Calculated properties

formula  case  functional  remark  Si(attacked)–Si(leaving) distance [Å]  Si···O separation of the attacked centre and the guest molecule's O [Å]  internuclear distance r from the transferred H to the O of the attacking molecule [Å]  distance between the leaving-group silicon and the transferring hydrogen [Å]
SiOₓ glass (x = 1.5, simulated as Si$_{44}$O$_{66}$)  reaction Si-Si + H2O → Si-OH + H-Si of one molecule with one Si-Si bond, at one 2.41 Å bond picked for a low transition state, with the attacked Si bonded to 2 O and 2 Si, and the leaving Si to 4 Si at angles of 97°, 118° and 121° to the bond, with the molecule beside it, before it reacts  r2SCAN+rVV10  the glass is a bond-switching model  2.39  3.25  0.97  3.88